{"compound": "CNTiV", "space_group": "No. 160", "system": "at a pressure of 2.5 GPa", "method": "GFN1-xTB (tight binding)", "remark": "without LO-TO splitting", "highest zone-center phonon [cm⁻¹]": 573}